At the LDA level, an antiparallel bilayer of WSi2N4 on MoSi2N4 in AbBcBbA AcCbCcA stacking (site letters run upward, cations lowercase and anions uppercase, layers constrained to equal in-plane lattice constants) (remark: not checked against measurements) shows an energy relative to AbBcBbA BaAcAaB stacking of 61.18 meV per unit cell, a spacing of the atomic planes bounding the van der Waals gap of 3.596 Å and a potential step (top vacuum minus bottom vacuum) of 1.5 mV.